{"formula": "Cu2Al6O5(BO3)4", "sg": "Cm", "xc": "r2SCAN+U", "ρ_calc [g cm⁻³]": 3.16, "energy relative to the most stable decomposition products [meV/atom]": 8}
{"formula": "K2Zn3S4", "sg": "Ibam, #72", "xc": "HSE06 with spin-orbit coupling where it matters, over all directions", "conduction-band effective mass [m_e]": 0.28}
{"formula": "Mg2Ge3O8", "sg": "P4332", "xc": "r2SCAN+rVV10", "ρ_calc [g cm⁻³]": 4.70, "energy relative to the most stable decomposition products [meV/atom]": 53, "cohesive energy of the solid [eV atom⁻¹]": 5.21}
{"formula": "ordered Cd0.25Zn0.75Se", "sg": "P-43m, #215", "xc": "Boltzmann equation in r2SCAN", "κph anisotropy ratio (max/min, 300 K, r2SCAN-BTE)": 1.00, "r2SCAN BTE phonon thermal conductivity κph in the direction of poorest heat conduction at 300 K [W m-1 K-1]": 8.30, "average frequency-normalised phonon broadening at 300 K at the r2SCAN level [%]": 1.3, "Tr(κL)/3 at 300 K from DFT (r2SCAN) and the Boltzmann transport equation [W m-1 K-1]": 8.30}
{"formula": "Nb2Co", "sg": "I4/mcm, #140", "xc": "r2SCAN", "bulk elastic modulus [GPa]": 210}
{"formula": "DyNi4Si(131) surface", "sg": "Cmmm, #65", "case": "no spin", "xc": "r2SCAN", "work function φ [eV]": 4.2}
{"formula": "Bi2OS2", "sg": "P4/nmm", "xc": "rev-vdW-DF2", "formation enthalpy [eV atom⁻¹]": -0.8}
{"formula": "Zn2InPN4", "sg": "Pmn21", "xc": "HSE06", "computed smallest direct gap [eV]": 2.85, "ρ_calc [g cm⁻³]": 6.00, "energy relative to the most stable decomposition products [meV/atom]": -4}
{"formula": "Zr3ON(0001) surface", "sg": "R-3, #148", "xc": "r2SCAN", "work function φ [eV]": 4.2}
{"formula": "Sc3MoN4", "sg": "I-43m, #217", "xc": "HSE06", "computed energy gap [eV]": 1.6}
{"formula": "RbHoTe4", "sg": "P4/nbm, #125", "xc": "Boltzmann equation in the hybrid HSE06", "off-diagonal fraction κOD/κL at 300 K from phonon Boltzmann transport at the HSE06 level [%]": 9.11, "lattice thermal conductivity anisotropy ratio κ_max/κ_min at 300 K (BTE, HSE06)": 3.62, "HSE06-BTE phonon thermal conductivity at 300 K, minimised over all directions [W m-1 K-1]": 0.41, "average phonon linewidth-to-frequency ratio at 300 K from the Boltzmann transport equation with HSE06 [%]": 2.50, "average lattice thermal conductivity at 300 K (HSE06) [W m-1 K-1]": 1.1}
{"formula": "CrB-type NbB", "sg": "Cmcm, #63", "xc": "PBEsol", "formation enthalpy [eV atom⁻¹]": -0.8}
{"formula": "Ta3B4", "sg": "Immm, #71", "xc": "r2SCAN", "shear modulus G [GPa]": 225, "modulus of elasticity [GPa]": 544}
{"formula": "Sc3Cu4Ge4", "sg": "Immm, #71", "xc": "PBEsol", "ρ_calc [g cm⁻³]": 6.66, "energy relative to the most stable decomposition products [meV/atom]": -41, "density of states at the Fermi level [per eV per atom]": 0.21}
{"formula": "Co4GaGe3", "sg": "R3", "xc": "r2SCAN+DMFT at 600 K with a fixed double counting", "light transmittance τv (metal film, thickness 10 nm, DMFT) [%]": 24, "energy gap of the paramagnetic phase in the DMFT optical-response calculation [eV]": 0.0, "optical spectral weight ratio SW_DMFT/SW_band (0.5 eV cutoff) [%]": 87, "DMFT absorption coefficient at 5000 nm [per μm]": 15.2, "reflectance at a wavelength of 5000 nm from dynamical mean-field theory [%]": 72, "solar-weighted absorptance of a smooth, flat surface from dynamical mean-field theory [%]": 48.6}
{"formula": "LaNi5Ge2", "sg": "Immm, #71", "xc": "r2SCAN", "atomic volume [Å³/atom]": 15}
{"formula": "CsErCdTe3", "sg": "Cmcm", "xc": "r2SCAN+rVV10", "remark": "4f moments left out", "magnetic moment per atom [μB per atom]": 0.0}
{"formula": "Ga4SnAs2Se", "sg": "I-42m, #121", "xc": "HSE06", "computed smallest direct gap [eV]": 0.95}
{"formula": "HfZrMo4", "sg": "F-43m", "xc": "the Boltzmann equation for a metal (on r2SCAN's electron-phonon coupling, with PBEsol's spin-orbit correction)", "r2SCAN electron mean free path at 300 K, including any spin-orbit correction [nm]": 10.4, "phonon contribution to the electrical resistivity at 300 K [μΩ-cm]": 12.80, "electrical resistivity of a square nanowire 8 nm wide at 300 K (r2SCAN, with any SOC correction) [μΩ-cm]": 28.8, "Drude relaxation time at 300 K (r2SCAN, with any spin-orbit correction) [fs]": 14.8, "maximum-to-minimum directional resistivity ratio from r2SCAN with any spin-orbit coupling correction": 1.00, "phonon-limited resistivity at 300 K along the most conductive direction (r2SCAN, with any spin-orbit correction) [μΩ-cm]": 12.80}
{"formula": "Gd2Mo3O12", "sg": "C2/c", "xc": "r2SCAN+U with independent particles and r2SCAN+U's gap, at long wavelengths", "independent-particle birefringence Δn in the long-wavelength limit": 0.103, "zero-frequency IPA refractive index n(0)": 2.22, "experimental value": "Gd2Mo3O12 (orthorhombic, Pba2): refractive index = 1.8549 (single crystal, at 532.1 nm, middle principal value)"}
{"formula": "Al5As3S3", "sg": "Pmm2, #25", "xc": "G0W0@r2SCAN (with r2SCAN's spin-orbit coupling added)", "minimum vertical band gap from one-shot GW with spin-orbit coupling [eV]": 2.80, "smallest vertical gap minus band gap by single-shot GW including spin-orbit effects [eV]": 0.00}
{"formula": "Sc6WO12", "sg": "R-3", "xc": "HSE06", "computed energy gap [eV]": 4.7}
{"formula": "HfBeSi", "sg": "P6_3/mmc, #194", "xc": "r2SCAN+rVV10", "shear modulus G [GPa]": 129, "modulus of elasticity [GPa]": 303}
{"formula": "TaPt3", "sg": "Pmmn", "xc": "linear response in r2SCAN", "r2SCAN electron-phonon coupling strength": 0.44}
{"formula": "BaGa2O3S", "sg": "Imm2, #44", "xc": "HSE06", "computed energy gap [eV]": 4.4}
{"formula": "La5O2NS4", "sg": "P2_1/m, #11", "xc": "HSE06+D3", "atomic volume [Å³/atom]": 23}
{"formula": "Ca7Sb3O2", "sg": "I4/mmm, #139", "xc": "r2SCAN, for the best-conducting or the mean polarisation", "remark": "above a zero of ε1 at 1.22 eV that is too damped to count", "first plasmon energy Ep (best-conducting or mean polarisation) [eV]": 9.01}
{"formula": "RuTeSe", "sg": "P213", "xc": "r2SCAN", "r2SCAN phonon thermal conductivity in the a direction at 300 K from Boltzmann transport theory [W m-1 K-1]": 15.02, "phonon thermal conductivity along b at 300 K from r²SCAN Boltzmann transport calculations [W m-1 K-1]": 15.02, "lattice thermal conductivity along [001] at 300 K obtained by solving the BTE with r2SCAN force constants [W m-1 K-1]": 15.02, "r2SCAN BTE mean free path Λ50 at 50% thermal conductivity accumulation at 300 K [nm]": 67.3, "κL (avg., isotopically pure, 300 K, r2SCAN-BTE) [W m-1 K-1]": 16.81, "r2SCAN BTE 4ph share of heat-carrying phonon scattering at T = 300 K [%]": 3.5}
{"formula": "YRh", "sg": "Cmcm", "xc": "r2SCAN+rVV10", "shear modulus G [GPa]": 32, "modulus of elasticity [GPa]": 86}
{"formula": "TlPb3Se4", "sg": "Pm-3m, #221", "xc": "r2SCAN+rVV10", "ρ_calc [g cm⁻³]": 8.33, "energy relative to the most stable decomposition products [meV/atom]": 18, "cohesive energy of the solid [eV atom⁻¹]": 3.38, "density of states at the Fermi level [per eV per atom]": 0.25}
{"formula": "BaMnTeO6", "sg": "P312", "xc": "HSE06, on the structure from r2SCAN, of the electrons alone, at long wavelengths", "birefringence": 0.285, "refr. index": 1.949}
{"formula": "Bi4O5I2", "sg": "P21/c", "xc": "DD-r2SCANH with spin-orbit coupling", "difference between the lowest direct and fundamental band gaps (E_dir − Eg) in DD-r2SCANH [eV]": 0.18}